Crystal  Case  Functional  Result
α-Al₂O₃  N_O-V_Al associate, charge -1, spin 1/2, about C1 symmetry, nucleus: Al with 5 O at 1.82 to 2.02 Å and 1 N at 2.00 Å, 2.0 Å from the atom with the most spin  DD-PBE0 on HSE06 geometries  ²⁷Al nuclear quadrupole coupling constant (NQCC) 3.35 MHz; Voronoi atomic spin population ρ -0.001 electrons
2H-AlN  Al_N, charge 0, spin 1, about C3v symmetry, nucleus: Al with 3 N at 1.90 Å and 1 Al at 2.29 Å, 2.29 Å from the atom with the most spin  hybrid DFT (HSE06)  ²⁷Al nuclear quadrupole coupling constant (NQCC) -0.16 MHz; Voronoi atomic spin population ρ -0.009 electrons; Ns↑ − Ns↓ in the atom's PAW sphere -0.004 electrons; local p-channel spin population (PAW-sphere projection) -0.009 electrons; atomic d spin population ρd (PAW sphere) 0.001 electrons